## C8H15AlN4O8P2 [No. 2]
r2SCAN+rVV10 results
hole mass (along [10−1]): 5.2 m_e

## AlIrMg [No. 189]
DFT-r2SCAN results
absorption of a small sphere in water (400 to 700 nm): 15 μm²/μm³
absorption of a small sphere in water (700 to 1350 nm): 4.2 μm²/μm³